Calculated properties

Task: estimate the PET-OMat-S+D3(BJ) (machine-learned potential) result for neutral antisite Ge on the Si sublattice (next to 3 C and 1 Ge) in GeSi5C5Sn (Cm) (36-atom host supercell, chemical potentials taken from the elemental phases).
Answer: formation energy E_f 0.74 eV

Task: estimate the PBE result for a neutral missing Zr atom (next to 6 C) in Zr2CN (P-3m1) (36-atom host supercell, chemical potentials taken from the elemental phases).
Answer: formation energy E_f 8.44 eV

Task: estimate the PET-OMat-S (machine-learned potential) result for a neutral missing Te atom (site 3 of 4) in ordered W0.75Mo0.25STe (P3m1) (36-atom host supercell, chemical potentials taken from the elemental phases) (remark: doubtful: it includes the strain energy of another functional's geometry).
Answer: formation energy E_f 1.92 eV

Task: estimate the PBE+D3(BJ) result for neutral antisite Zr on the Mo sublattice in ZrMoS3Te (P3m1) (24-atom host supercell, chemical potentials taken from the elemental phases).
Answer: formation energy E_f -1.63 eV

Q: What does PBE+D3 give for a neutral Se-on-Br antisite in SbSeBr (Pnma) (24-atom cell, from the pure elements) (remark: doubtful: it includes the strain energy of another functional's geometry)?
A: The formation energy E_f is 1.89 eV.

Q: What does PBE give for a neutral missing Zn atom in zincite (ZnO) (36-atom supercell, Zn-rich conditions) (remark: doubtful: it includes the strain energy of another functional's geometry)?
A: The formation energy E_f is 5.87 eV.

Q: What does r²SCAN give for a neutral missing O atom (site 1 of 4) in LuScSi2O7 (C2) (33-atom host supercell, chemical potentials taken from the elemental phases) (remark: doubtful: it includes the strain energy of another functional's geometry)?
A: The formation energy E_f is 6.46 eV.

Q: What does PBE give for a neutral S-on-Fe antisite in marcasite FeS2 (Pnnm) (under +2% of biaxial strain in the (001) plane, 24-atom cell, Fe-rich)?
A: The formation energy E_f is 6.20 eV.

Task: estimate the PBE result for a neutral missing P atom (site 1 of 2) in SrZrNi4P4 (C2/m) (30-atom host supercell, chemical potentials taken from the elemental phases) (remark: doubtful: it includes the strain energy of another functional's geometry).
Answer: formation energy E_f 2.09 eV

Task: estimate the PBEsol result for a neutral S vacancy (3-fold site) in Sr2SnS4 (Ama2) (28-atom cell, from the pure elements).
Answer: formation energy E_f 1.49 eV

Q: What does PBEsol give for a neutral native N interstitial in Ga2InN3 (P3m1) (24-atom host supercell, chemical potentials taken from the elemental phases)?
A: The formation energy E_f is 3.84 eV.

Task: estimate the PBEsol result for a neutral Si vacancy (next to 4 Sn) in Si2SnGe (Pmm2) (24-atom cell, from the pure elements).
Answer: formation energy E_f 1.23 eV

Q: What does PBEsol give for a neutral Si-on-Ni antisite in CoNiSi4 (R-3m) (24-atom cell, from the pure elements)?
A: The formation energy E_f is 3.12 eV.

Task: estimate the MACE-MPA-0+D3(BJ) (machine-learned potential) result for a neutral missing Sn atom in SnPtS2Se2 (P2/m) (24-atom host supercell, chemical potentials taken from the elemental phases).
Answer: formation energy E_f 3.60 eV

Task: estimate the PET-OMat-S (machine-learned potential) result for a neutral Ru interstitial in RuBr3 (P63/mcm) (under +1.2% of biaxial strain in the (0001) plane, 24-atom cell, Br-rich) (remark: doubtful: it includes the strain energy of another functional's geometry).
Answer: formation energy E_f 3.90 eV

Q: What does SevenNet-l3i5 (machine-learned potential) give for a neutral Co interstitial in Co3NiSi8 (Cmmm) (24-atom cell, from the pure elements)?
A: The formation energy E_f is 0.15 eV.

Q: What does PBE give for a neutral Sr vacancy in SrGe2 (P-3m1) (27-atom cell, Sr-rich)?
A: The formation energy E_f is 2.51 eV.

Q: What does PBE give for neutral antisite Al on the Sb sublattice (site 6 of 6) in ordered Ga0.375Al0.625Sb (Cm) (32-atom host supercell, chemical potentials taken from the elemental phases) (remark: doubtful)?
A: The formation energy E_f is 1.59 eV.

Task: estimate the PBEsol+D3(BJ) result for a neutral missing O atom (next to 2 Mg and 2 Zn) in ordered Mg0.5Zn0.5O (C2) (36-atom host supercell, chemical potentials taken from the elemental phases) (remark: doubtful: it includes the strain energy of another functional's geometry).
Answer: formation energy E_f 5.17 eV

Q: What does PBE give for a neutral missing Ge atom (site 1 of 2) in Si2CGe (P3m1) (32-atom host supercell, chemical potentials taken from the elemental phases) (remark: doubtful)?
A: The formation energy E_f is -1.38 eV.

Q: What does WC give for a neutral missing Si atom in ordered Sn0.25Si0.25Ge0.5 (P-4m2) (32-atom host supercell, chemical potentials taken from the elemental phases) (remark: doubtful: it includes the strain energy of another functional's geometry)?
A: The formation energy E_f is 1.91 eV.

Q: What does r²SCAN give for a neutral native O interstitial in CaFeP2O7 (P-1) (44-atom host supercell, chemical potentials taken from the elemental phases) (remark: doubtful: it includes the strain energy of another functional's geometry)?
A: The formation energy E_f is -0.80 eV.

Q: What does PBE give for a neutral missing Al atom (next to 7 Al and 5 Cu) in Cu3Al4 (C2/m) (35-atom supercell, Al-rich conditions)?
A: The formation energy E_f is 0.56 eV.

Q: What does r²SCAN+rVV10 give for a neutral missing Se atom in NbSnS3Se (P3m1) (24-atom host supercell, chemical potentials taken from the elemental phases) (remark: doubtful: it includes the strain energy of another functional's geometry)?
A: The formation energy E_f is 2.14 eV.